DFT results

With PBEsol, we obtain for tetragonal ScY2Mg in P4/mmm, no. 123 a bulk modulus of 44 GPa.